Simulation summary

- pristine (0001) facet of α-phase Al2O3, C atom (in C2H5; bonded to 3 H and C) of reacted GaEt3 (split into C4H10Ga (on Al and O) and C2H5 (on Al)), coverage 0.73 × 10¹⁴ cm⁻²: PBEsol ΔSCF on r2SCAN+rVV10 geometries (remark: not checked against measurements; other products may be lower) C 1s core-level shift (CLS) referenced to the C atom with 3 H and one C as neighbors in an isolated GaEt3 molecule -1.18 eV
- Al3Ni (space group Pnma, #62), random substitution of aluminum by nickel, 6.2 defects per 100 lattice sites, i.e. 8% of the Al sublattice: PBEsol (remark: the lattice partly rebuilt itself on relaxing; a cell changed shape, which a film might not allow) smallest nearest-neighbour separation between nickel atoms 2.43 Å, minimum Ni–Al nearest-neighbor distance 2.28 Å, smallest nearest-neighbour separation between aluminum atoms 2.54 Å
- clean Co(0001), reaction Hf(NMe2)4 → C8H23HfN4* + H* (by C-H scission; Hf(NMe2)4 = tetrakis(dimethylamido)hafnium) at a full inhibitor layer of 3-hexyne (bound by hexyne → C6H9* + ½ H2; 3.4 per nm²), in-plane cell area 1.47 nm², pressure of the gas 10 Pa: transition-state theory on rev-vdW-DF2//r2SCAN+rVV10 (remark: not checked against measurements; a higher saddle may lie on the way; a product has no bond to the surface, and might desorb; assumes that the H is carried off; with estimated vibrations) log10 of the net rate per site in s⁻¹ at 150 °C, ignoring competing reactions -25.3, log10 of the net rate per site in s⁻¹ at 250 °C, ignoring competing reactions -21.5, log10 of the net rate per site in s⁻¹ at 350 °C, ignoring competing reactions -18.9
- Al(N(CH3)2)(acac) adsorbed on Al-terminated θ-CuAl2(001), acac: acetylacetonate: rev-vdW-DF2 longest C-O bond length in the adsorbate 1.52 Å, internal Al-N bond length of the adsorbate 1.94 Å, longest C-N bond length in the adsorbate 1.49 Å